Calculations on V_O defect in the interface region of a-HfO<sub>2</sub> on a-InGa<sub>3</sub>Zn<sub>2</sub>O<sub>8</sub> (interface 1, depth 4.4 Å into a-HfO<sub>2</sub>, 3 hafnium neighbors) with HSE (remark: one site in one model; shallow levels aren't counted; the defect moves or rebonds away from this site; a lower structure may be missing) yield a stable charge q between the valence and conduction band edges of a-InGa<sub>3</sub>Zn<sub>2</sub>O<sub>8</sub> of 2 e.
Calculations on near-interfacial V_O defect containing 2 added H atoms, a-Al<sub>2</sub>O<sub>3</sub> on a-InGa<sub>3</sub>Zn<sub>2</sub>O<sub>8</sub> (0.8 angstroms inside the InGa<sub>3</sub>Zn<sub>2</sub>O<sub>8</sub> (amorphous) from interface 2) with HSE (remark: one site in one model; shallow levels aren't counted; the passivant doesn't stay bonded at the defect) yield a stable charge q between the valence and conduction band edges of a-InGa<sub>3</sub>Zn<sub>2</sub>O<sub>8</sub> of 4 e.